perovskite SrZrO3 with 1 Ta for Zr and 1 N for O in 8 formula units, lowest arrangement found, stress-free, space group P1, pseudocubic axes a ≤ b ≤ c by r2SCAN+rVV10 (remark: not checked against measurements; the cell is polar, so this may be a frozen ferroelectric's response; includes local shifts around the defects) → ionic polarization calculated from formal charges 3.8 μC cm⁻²